Formula	Space group	Method	Result
KPu2S3	P63/mmc	r2SCAN+rVV10	Js 0.85 T; DOS spin polarization at EF 100 %
CsNpOsO6	Imma	r²SCAN	mh* along a 0.32 mₑ; c-axis hole effective mass 3.1 mₑ; b-axis hole mass mh,b 5.5 mₑ
Pd4Cu2Zn3	P-3m1	r²SCAN	ρλ along the worst axis 15.7 ×10⁻¹⁶ Ω m²
C8H18BrLiN2O4	Fdd2	r2SCAN+rVV10	EFG tensor eigenvalue Vzz for Li 0.061 ×10²¹ V/m²; η of the EFG at Li 0.93; unsigned quadrupole coupling constant (QCC) of Li 0.059 MHz; highest nuclear quadrupole resonance frequency of lithium 0.034 MHz; EFG tensor eigenvalue Vzz for N -3.38 ×10²¹ V/m²; η of the EFG at N 0.03
CaZnSi	P6_3/mmc	r²SCAN	Ca 3d projected DOS at the Fermi level (states/eV per Ca atom) 0.20; Zn 3d projected DOS at the Fermi level (states/eV per Zn atom) 0.003; Si 3p projected DOS at the Fermi level (states/eV per Si atom) 0.071
K2PbGeO4	Pmn2_1	r²SCAN	EFG tensor eigenvalue Vzz for K 2.11 ×10²¹ V/m²; η of the EFG at K 0.93; unsigned quadrupole coupling constant (QCC) of K 3.08 MHz; highest nuclear quadrupole resonance frequency of potassium 1.75 MHz; EFG tensor eigenvalue Vzz for Pb -38.8 ×10²¹ V/m²; η of the EFG at Pb 0.70
La2Pd4GaAl	P-3m1	r²SCAN	interband part of Im ε(ω) at a photon energy of 3 eV 10; interband part of Im ε(ω) at a photon energy of 5 eV 7.0
CaAu11Ga	C2/m	r²SCAN	ρλ along the worst axis 20.7 ×10⁻¹⁶ Ω m²
ordered Rb0.5K0.5C	Pnma	r2SCAN shifted to the HSE06 gap	na(589 nm) 1.61; refractive index at 589 nm for light polarized along b 1.80; nc(589 nm) 1.62
MgCN2	I-42d	r²SCAN	Pugh's ratio B/G 3.52; longitudinal wave velocity 6.59 km s⁻¹; transverse sound velocity 2.99 km s⁻¹; Debye-averaged speed of sound 3.37 km s⁻¹; TD 419 K; lower limit of lattice thermal conductivity 1.2 W/(m·K)
SrPtZn2	R-3m	r²SCAN	per-atom electron population of the occupied Pt(5d) states 9.4; occupied Pt 5d band center relative to the Fermi level -3.20 eV; per-atom electron population of the occupied Zn(3d) states 10; occupied Zn 3d band center relative to the Fermi level -7.45 eV
Sc6CSe2	P2_1/c	r²SCAN	enthalpy of formation -1.0 eV per atom